Computed values

Calculations on Mn$_{Ga}$ in wurtzite gallium mononitride (P6$_{3}$mc, hexagonal) (charge 0, spin 2, about C3v symmetry, nucleus: Ga with 4 N at 1.94 to 1.97 Å, 3.17 Å from the atom with the most spin, mean of 3 alike) with DD-PBE0 on HSE06 geometries (remark: the isotropic part lacks core polarization) yield an isotropic ⁶⁹Ga hyperfine coupling a of 18.7 MHz and an axial ⁶⁹Ga hyperfine coupling b (A∥ = a + 2b) of 1.20 MHz.
With DD-r²SCAN, we obtain for Ga$_{Si}$ in alpha-quartz silicon(IV) oxide (P3$_{2}$21, trigonal) (M$_{tot}$ = 2 μ_B at q = +1, M$_{tot}$ = 1 μ_B at q = 0, metastable state at q = 0) (remark: such values missed their lab check) a relaxation energy (charge +1, from the geometry of charge 0) of 1.47 eV, a Huang Rhys factor (charge +1, from the geometry of charge 0) of 32, an effective phonon energy (charge +1, along the +1/0 configuration coordinate) of 38 meV, a relaxation energy (charge 0, from the geometry of charge +1) of 1.72 eV, a Huang Rhys factor (charge 0, from the geometry of charge +1) of 31 and an effective phonon energy (charge 0, along the +1/0 configuration coordinate) of 49 meV.
Calculations on regular O atom near the a-HfO$_{2}$/a-InGaZnO$_{4}$ interface (5.6 Å into the amorphous HfO2 from interface 2, total charge +1, reaction: among the atoms of O-H, a step that breaks O-H and forms Zn-O, Hf-O, Hf-H and O-H) with r2SCAN (remark: one path at one site in one model; not checked against measurements) yield a reaction energy (final less initial state) of -0.43 eV.
Calculations on SiCl2 adsorbed on bare Mo(110) (coverage 0.89 per nm², intact) with rev-vdW-DF2 (remark: the same calculation in r2SCAN+rVV10 missed its lab check; at best metastable, as a reacted form is lower in r2SCAN+rVV10) yield an adsorption energy (negative if bound) of -3.07 eV.
With r²SCAN + T-matrix and Boltzmann transport, we obtain for C on P's site in zinc-blende AlP (F-43m) (charge -1, no free-carrier scattering) (remark: this method missed its lab check on dopants that give free carriers; the defect's scattering is probably a little low) a lattice thermal conductivity at 300 K (1e17 defects/cm³) of 106 W/(m K), a lattice thermal conductivity at 300 K (1e18 defects/cm³) of 105 W/(m K), a lattice thermal conductivity at 300 K (1e19 defects/cm³) of 98.8 W/(m K), a lattice thermal conductivity at 300 K (1e20 defects/cm³) of 71.5 W/(m K) and a lattice thermal conductivity at 300 K (1e21 defects/cm³) of 34.7 W/(m K).
Calculations on the aqueous conversion of [Ta(C7H3NO4)(OH)3(H2O)] (pentagonal bipyramidal, singlet, ligand bound by 2 carboxyl O and 1 ring N) to [TaO(C7H3NO4)(OH)(H2O)] (octahedral, singlet, ligand bound by 2 carboxyl O and 1 ring N) (balanced by liquid water; ligand, in any protonation state: dipicolinate) with LC-ωPBE-D3(BJ)/SMD//B3LYP-D4 with no outer waters (remark: not checked against measurements) yield a standard Gibbs energy change at 25 °C of 22.5 kJ/mol.
Calculations on the reaction cyclo[CH(Si)CHCHCHCH]* → (Cp)* + Si* on Si-terminated MnP-type RhSi(011) (axes b < a < c) with rev-vdW-DF2 (remark: this method missed its lab check) yield an activation barrier from the adsorbed reactant of 0.35 eV.
Calculations on the H$_{i}$-H$_{i}$ associate in sapphire (aluminum(III) oxide) (charge 0, Ci symmetry, local vibrational mode: the 3rd highest of 5, a hindered rotation of H2, far from harmonic) with RPBE at r²SCAN's lattice yield a harmonic wavenumber of 1257 cm-1.
With r²SCAN + defect scattering theory, we obtain for Va$_{Si}$ in palladium monosilicide (Pnma, orthorhombic) (remark: not checked against measurements) a residual resistivity in the dilute limit (averaged over directions) of 16.3 μΩ cm per at.%, a residual resistivity in the dilute limit (along a) of 12.1 μΩ cm per at.%, a residual resistivity in the dilute limit (along b) of 16.8 μΩ cm per at.% and a residual resistivity in the dilute limit (along c) of 20.1 μΩ cm per at.%.
With r²SCAN on HSE06 geometries, we obtain for the H$_{i}$-O$_{i}$ associate in diamond cubic elemental silicon (Fd$\bar{3}$m, cubic) (q = 0, S = 1/2, approximate Cs symmetry) (remark: this charge is never the stable one; probably depends on the cell's size) a net spin on all the H atoms of 0.06 electrons, a net spin on all the O atoms of 0.01 electrons and a net spin on all the Si atoms of 0.93 electrons.
With r²SCAN ΔSCF on r²SCAN+rVV10 geometries, we obtain for an O atom (in OS; bonded to S, and to Ir of the surface) of reacted SOCl2 (split into OS (on Ir) and 2 × Cl (on Ir)) on uncovered (111) face of iridium (θ = 0.98 nm⁻²) (remark: other products may be lower) a core-level O 1s binding energy (from the Fermi level, calibrated to one measured line) of 530.07 eV.
With r2SCAN, we obtain for the N dopant at the O site of amorphous Ga-Zn-O with cation ratio Ga:Zn = 5:1 (at an O site with original Ga–O bond lengths of 1.83, 1.86 and 1.93 Å) (remark: a learned potential made the glass; not checked against measurements, and a related check on crystals missed; a single hole may be bound too weakly; one site in one model; includes a lasting rearrangement of the glass) an effective correlation energy U of 0.47 eV.
Calculations on the band of the N-H stretch of NH bonded to two Si (9 modes per cell) on β-Si3N4(0001) with 6.0 F and 6.0 NH per nm² (1.5 nm² cell) with PBEsol (remark: not checked against measurements; rough, from few k-points) yield an infrared intensity (per cell, summed over both in-plane directions) of 240 km/mol.
Calculations on the elementary step SiI$_{3}$OC(CH$_{3}$)(CHC(CH$_{3}$)(O))* → SiI$_{2}$OC(CH$_{3}$)(CHC(CH$_{3}$)(O))* + I* over the Co/Si-terminated CoSi(100) slab with RPBE//rev-vdW-DF2 (remark: a lower, chelated state may have been missed) yield an activation barrier from the adsorbed reactant of 0.13 eV.
With G₀W₀@r²SCAN + r²SCAN relaxation energies, we obtain for C$_{Pb}$ in lead zirconate titanate 50/50 (R3m, rhombohedral) (3a site, CN = 9 (O), d$_{avg}$ = 2.77 Å) (remark: an unsure finite-size correction; the host's gap is unsure; not converged with the cell's size; not checked against measurements) a transition level above valence band (-3/-4) of 3.04 eV.
With ωB97M-V/SMD//B3LYP-D4, we obtain for the aqueous cleavage of the Si-N bond of SiF3-N(SiH3)2 (a cluster model of silicon nitride) by water (helped by NH4⁺) (1 M etchant, 3 more waters treated explicitly, associative channel) (remark: this method missed its lab check; ωB97M-V's Si-N barriers are far below those from measured etch rates) a Gibbs energy barrier at 25 °C (largest rise from the reactants or any minimum reached first) of 39.9 kJ/mol, a log10 of the Eyring rate per bond in s⁻¹ (25 °C, 1 mol/L of etchant) of 5.8 and a log10 of the second-order Eyring rate constant per bond in L mol⁻¹ s⁻¹ (25 °C, dilute limit) of 5.8.
Calculations on the dissociation of FeF$_{2}$(CO)$_{4}$ into FeF(CO)$_{4}$ and F in the gas phase with r²SCAN-D4//ωB97X-D3(BJ) (remark: not checked against measurements; the double hybrid and the other functionals disagree; a ground state's spin is unsure) yield a bond dissociation energy at 0 K of 3.30 eV.
With HSE06, we obtain for the C$_{O}$-Va$_{O}$ associate in monoclinic hafnium(IV) oxide (P2$_{1}$/c, monoclinic) (ground-state structure at each charge state q) (remark: not checked against measurements) a relaxation volume (charge 0) of 4.4 Å³, a slope of the formation energy with tensile biaxial strain in the (001) plane (charge 0) of -47 meV/% and a slope of the formation energy with tensile strain under uniaxial stress along [100] (charge 0) of -31 meV/%.
With r²SCAN+rVV10//rev-vdW-DF2, we obtain for the fragmentation of adsorbed CH$_{3}$CH(CH$_{3}$)NCHCNC(CH$_{2}$)CH$_{3}$ into CH$_{3}$CH(CH$_{3}$)NCHC and CH$_{3}$C(CH$_{2}$)N adspecies on Si-terminated NiSi$_{2}$(111) (remark: not checked against measurements) a reaction energy (each species adsorbed separately) of 0.01 eV.
Calculations on an O atom (bonded to 4 In; 3.05 Å from the defect) at an O vacancy holding one H (charge -1; as H on metal; the missing O was bonded to 3 In; nearest metals In at 1.8 Å, In at 1.9 Å, In at 2.1 Å, Ga at 3.5 Å and In at 3.7 Å) in a-In–Ga–Zn–O with cation ratio In:Ga:Zn = 3:1:1 with r2SCAN (remark: such values missed their lab check; a learned potential made the glass; it may ionize in a larger cell; metals trap two of the electrons, and in HSE06 such forms are almost never as stable as charge +1) yield a quadrupole coupling C_Q of ¹⁷O of 1.45 MHz and a field-gradient asymmetry η of 0.29.
With r2SCAN, we obtain for an O atom (neighbours Zn at 1.91 Å (which has 3 O), Zn at 1.92 Å (4 O), Zn at 2.05 Å (4 O), In at 2.13 Å (6 O); 2.56 Å from the defect) at an O vacancy holding one H (charge +1; as H on metal; the missing O was bonded to 2 In and 2 Zn; nearest metals Zn at 1.9 Å, In at 2.1 Å, In at 2.3 Å, Zn at 2.9 Å and Zn at 3.5 Å) in a-In-Zn-O (cation ratio In:Zn = 1:2) (remark: such values missed their lab check; a learned potential made the glass; the sign means little, as η is near 1) a quadrupole coupling C_Q of ¹⁷O of -2.12 MHz and a field-gradient asymmetry η of 0.89.
With rev-vdW-DF2, we obtain for a 5-layer stack of InSe in AbbA BccB CaaC AbbA BccB stacking (anion positions in capital letters, lowest atomic plane first) (remark: not checked against measurements) a lattice constant (fixed at the lone layer's) of 4.035 Å, an interlayer binding energy (per interface) of 15.87 meV/Å², an electrostatic potential step (vacuum above minus below) of -21.8 mV and an out-of-plane 2D polarization (positive upward) of -0.193 pC/m.
Calculations on the reaction HCl(g) → HCl(surface, split or whole) on HCl-treated amorphous InGaZnO$_{4}$ (bare before treatment, 0.9 HCl/nm² adsorbed) (periodic surface cell, 1.16 nm² in area) with HSE06//r²SCAN+rVV10 (remark: not checked against measurements; one patch of a glass that a learned potential made) yield a mean reaction energy (from zero up to this coverage) of -2.36 eV.
Calculations on N migration (inward) at Al$_{3}$Ta(110) (Al termination) (1.4 N/nm², most stable site at depth ≤ 2.15 Å → most stable site at 2.15–4.3 Å depth) with BEEF-vdW + harmonic transition-state theory on rescaled rev-vdW-DF2 geometries and vibrations (remark: not checked against measurements) yield a log10 of the rate constant in s⁻¹ (200 °C) of 0.2, a log10 of the rate constant in s⁻¹ (300 °C) of 2.4 and a log10 of the rate constant in s⁻¹ (400 °C) of 3.9.